MgPtNpO6 (space group P-31c) | r2SCAN | magnitude of ms(Np) with SOC 0.96 μB | spin contribution to the total magnetic moment with SOC 0.94 μB per formula unit
Cl8 Li3 Pu1 (space group R-3m) | r2SCAN+rVV10 | magnitude of ms(Pu) with SOC 2.99 μB
Mn1 Pd4 Te1 (space group C2/m) | r2SCAN | magnitude of ms(Mn) with SOC 4.24 μB
Ra2 Se4 U1 (space group Pbam) | r2SCAN+rVV10 | magnitude of ms(U) with SOC 1.89 μB
Pa2Am4O11 (space group C2) | r2SCAN | magnitude of ms(Am) with SOC 5.16 μB | spin contribution to the total magnetic moment with SOC 23.32 μB per formula unit
Ni1 O4 S1 Tl1 (space group P21/m) | r2SCAN+U | magnitude of ms(Ni) with SOC 1.09 μB
Bi1 Cr2 O8 Pt1 (space group Cmmm) | r2SCAN+U | magnitude of ms(Cr) with SOC 2.29 μB | spin contribution to the total magnetic moment with SOC 5.02 μB per formula unit
O5 P1 Pb1 V1 (space group P-1) | r2SCAN+U | magnitude of ms(V) with SOC 1.53 μB
Ce2 Cs3 S6 Sn1 (space group C2/m) | r2SCAN+rVV10 | magnitude of ms(Ce) with SOC 0.55 μB
Ba1 Co1 O6 W1 (space group C2) | r2SCAN+U | magnitude of ms(Co) with SOC 1.00 μB
Tl3Sc3US8 (space group R-3m) | r2SCAN+rVV10 | magnitude of ms(U) with SOC 1.71 μB
Cs1 Te5 Ti1 U1 (space group Pmma) | r2SCAN+rVV10 | magnitude of ms(U) with SOC 2.07 μB | magnitude of ms(Ti) with SOC 0.29 μB